formula	space group	method	result
ordered Mg0.625Zn0.375	I4/mcm, no. 140	r2SCAN	CIELAB lightness L* 95; colour parameter a* 0.00; b* 0.00; C* (CIELAB color) 0.00
Ba2Re6S11	R-3c, no. 167	r2SCAN	in-plane electron effective mass m*ab 5.2 m0; electron effective mass along the c axis 3.5 m0
Hf2CoCuGe2	P3m1	r2SCAN	computed band gap with SOC 0.00 eV
shandite-type Pd3S2Tl2	-	r2SCAN	interband imaginary permittivity ε″ at 3 eV 7.2; interband imaginary permittivity ε″ at 5 eV 5.2
CrIrTi2	P4/mmm, no. 123	r2SCAN	absorption cross section per particle volume (C_abs/V) for a small sphere immersed in water, 400 to 700 nm 8.6 μm²/μm³; absorption cross section per particle volume (C_abs/V) for a small sphere immersed in water, 700 to 1350 nm 3.9 μm²/μm³
Na3Ag3Sb2	R-3m	r²SCAN+rVV10	formation energy from the elements -0.3 eV atom⁻¹
CaLaFeSbO6	P1	r²SCAN+U shifted to the HSE06 gap	long-wavelength limit of the optical refractive index n∞ 2.02; optical dielectric constant 4.09; index of refraction n for 589 nm light 2.07; Δn (long-wavelength limit) 0.018; birefringence Δn at 589 nm 0.018; photon energy hν at the 1 per micron onset of direct absorption 3.59 eV
Sr3Rh7Sn2	R-3m	r2SCAN	absorption cross section per particle volume (C_abs/V) for a small sphere immersed in water, 400 to 700 nm 20 μm²/μm³; absorption cross section per particle volume (C_abs/V) for a small sphere immersed in water, 700 to 1350 nm 4.1 μm²/μm³
Al6MgNi5	Cmmm, no. 65	r2SCAN	ε′(633 nm) 3.2; imaginary permittivity ε″ at 633 nm 18
Ca2Pt4AlGe3	P-4m2	r2SCAN	Pt 5d electron count per atom (filled states) 9.1; DOS-weighted average of E − EF over occupied Pt 5d states -3.99 eV; Al 3p electron count per atom (filled states) 2.2; DOS-weighted average of E − EF over occupied Al 3p states -3.81 eV; Ge 4s electron count per atom (filled states) 1.5; DOS-weighted average of E − EF over occupied Ge 4s states -9.35 eV
Ag(O2)F	Cmcm	r²SCAN+rVV10	volume per atom 13 Å^3/atom
CsPuSnTe3	P21/m, no. 11	r²SCAN+rVV10	magnetic moment 0.8 μB/atom